{"formula": "rhombohedral SrMgTe2", "sg": "#166", "xc": "r²SCAN+rVV10", "distance to the next valence band [eV]": 0.09}
{"formula": "monoclinic BiGaZrO5", "sg": "#15", "xc": "DFT-r2SCAN", "distance to the next valence band [eV]": 0.47}
{"formula": "tetragonal SrLa4ON4", "sg": "#87", "xc": "DFT-r2SCAN", "distance to the next valence band [eV]": 0.01}
{"formula": "trigonal CsK2Sc(PO4)2", "sg": "#164", "xc": "DFT-r2SCAN", "distance to the next valence band [eV]": 0.00}
{"formula": "Sr2InO3Br", "sg": "P4/nmm", "xc": "r²SCAN+rVV10", "distance to the next valence band [eV]": 0.00}
{"formula": "KBaBP2O8", "sg": "Cc", "xc": "DFT-r2SCAN", "distance to the next valence band [eV]": 0.00}
{"formula": "monoclinic KLiMgBr4", "sg": "#11", "xc": "r²SCAN+rVV10", "distance to the next valence band [eV]": 0.14}
{"formula": "RbInMo2O8", "sg": "Pnma", "xc": "DFT-r2SCAN", "distance to the next valence band [eV]": 0.00}